LAK on r2SCAN geometries gives a Ga atom (bonded to 4 O; 3.48 Å from the defect) at interstitial H (charge +1; as a hydroxyl; nearest metals Ga at 2.3 Å, Zn at 2.5 Å, Zn at 2.7 Å, In at 2.8 Å and In at 3.5 Å) in a-InGaZnO4 cooled at a rate of 270 × 10¹² K/s (remark: such values missed their lab check; a learned potential made the glass; includes a lasting rearrangement of the glass) a ⁷¹Ga QCC (C_Q) of -16.1 MHz.